First-principles data

4H-SiC, N interstitial, 4H polytype, neutral, 1 unpaired electron, 1e20 defects/cm³, 300 K, relaxation-time approximation by r²SCAN + T-matrix and Boltzmann transport (remark: this method missed its lab check; leaves out scattering by the defect's spin or reorientation) -> cut-off frequency below which phonon modes account for 50% of the lattice heat conduction 3.3 THz, cutoff phonon mean free path for 50% accumulation of κ_lat 1100 nm